Computed values

r2SCAN+rVV10 gives ABBF in R3 a specific heat c_v at 298 K of 1.20 kJ/(kg K).
r2SCAN predicts that CaMg2MnSe4 in I4/mmm has a specific heat c_v at 298 K of 0.414 kJ/(kg K).
r2SCAN predicts that MgTiNi2Bi2 in I-42d has a specific heat c_v at 298 K of 0.232 kJ/(kg K).
r2SCAN+U predicts that Mg14ZnCoO16 in P4/mmm has a specific heat c_v at 298 K of 0.828 kJ/(kg K).
r2SCAN+rVV10 predicts that PdSe2O5 in C2/c has a specific heat c_v at 298 K of 0.436 kJ/(kg K).
r2SCAN gives cadmium silicon phosphide in I-42d a specific heat c_v at 298 K of 0.419 kJ/(kg K).
r2SCAN+rVV10 predicts that HgCdS2 in R3m has a specific heat c_v at 298 K of 0.247 kJ/(kg K).
r2SCAN predicts that Ga2Al2Sb2O9 in Pbam has a specific heat c_v at 298 K of 0.467 kJ/(kg K).
r2SCAN+U predicts that calcite-type ferric borate has a specific heat c_v at 298 K of 0.674 kJ/(kg K).
r2SCAN predicts that magnesium carbonate in P321 has a specific heat c_v at 298 K of 0.885 kJ/(kg K).
r2SCAN+U predicts that dibarium ferrite in Imma has a specific heat c_v at 298 K of 0.404 kJ/(kg K).
r2SCAN predicts that AgAl3As2Se2 in P-4m2 has a specific heat c_v at 298 K of 0.363 kJ/(kg K).
r2SCAN predicts that BaZr2F10 in C2/c has a specific heat c_v at 298 K of 0.537 kJ/(kg K).
r2SCAN+U gives Cs2RbV3F12 in P-1 a specific heat c_v at 298 K of 0.523 kJ/(kg K).
r2SCAN+U gives vanadium(IV) carbonate in P21/c a specific heat c_v at 298 K of 0.762 kJ/(kg K).
r2SCAN gives ErScS3 in Pnma a specific heat c_v at 298 K of 0.368 kJ/(kg K).
r2SCAN+rVV10 predicts that Ba3SeS2 in P-3m1 has a specific heat c_v at 298 K of 0.261 kJ/(kg K).
r2SCAN+U gives spiroffite-type Co2Te3O8 a specific heat c_v at 298 K of 0.403 kJ/(kg K).
r2SCAN predicts that Ag2GeSeS2 in Cmc21 has a specific heat c_v at 298 K of 0.323 kJ/(kg K).
r2SCAN+rVV10 gives GdSI in Pmmn a specific heat c_v at 298 K of 0.225 kJ/(kg K).
r2SCAN+U predicts that layered Li2MnO3 has a specific heat c_v at 298 K of 0.914 kJ/(kg K).
r2SCAN+rVV10 predicts that CsSnSe3 in P-1 has a specific heat c_v at 298 K of 0.247 kJ/(kg K).
r2SCAN+rVV10 gives Na(H3PO4)(HSO4) in P21 a specific heat c_v at 298 K of 0.911 kJ/(kg K).
r2SCAN+rVV10 predicts that Li2C2N8·2H2O in P-1 has a specific heat c_v at 298 K of 1.11 kJ/(kg K).